First-principles data

Crystal; Space group; Case; Method; Remark; Electron work function [eV]
V3Co7; C2/m; (100) face, 12.4 Å film; PBEsol; doubtful; 4.1
V4Mo3; R-3m; (0001) face, 12.4 Å film; HSE06; -; 3.9
MoVTe4; Cm; isolated sheet, 2 layers; HISS+SOC; doubtful; 5.1
Ti4FeNi; P4/mmm; (110) surface, 8.4 Å film; r²SCAN+rVV10; -; 4.2
La2Rh3Ge; P63/mmc; (10-10) face, 14.6 Å film; r2SCAN; -; 2.9
ScNi2Al2; P4/nmm; (100) face, 7.6 Å film; HSE12s; -; 4.1
VW8Mo4; R-3m; (10-11) face, 7.6 Å film; r2SCAN; -; 4.2
TaCo6Si6; P6/mmm; (10-11) surface, 10.9 Å film; PBEsol; -; 5.1
Fe2ZnAl; I-4m2; (100) surface, 7.2 Å film; mBEEF; -; 4.5
NbMo3S8; -; neutral molybdenum monovacancy (site 2 of 3) in a sheet, 36-atom cell; r2SCAN; -; 6.0
Ti4Nb3; I4/mmm; (101) face, 9.7 Å film; r2SCAN; -; 3.6
Mo2CoNi; I4/mmm; (100) face, 7.4 Å film; SCAN+rVV10; -; 4.4
Zr3RhN; Cmcm; (110) face, 12.5 Å film; r²SCAN+SOC; -; 3.3
BaSrPtSi; -; slab model of the (11-20) surface, about 11 Å thick (on the ordered crystal's own axes), with Ca for the outermost Ba; r2SCAN; -; 3.0
CoCu2Al; R3m; (11-20) face, 3.9 Å film; HSE06; -; 4.4
CaLa2Ag6; P6/mmm; (10-10) surface, 14.3 Å film; PBEsol; -; 3.5